{"formula": "gaseous Sn(NEtMe)3", "case": "name: tris(ethylmethylamido)tin", "xc": "ωB97M-V//ωB97X-D3(BJ)", "H 1s share of the orbital emptied by vertical ionization [%]": 7}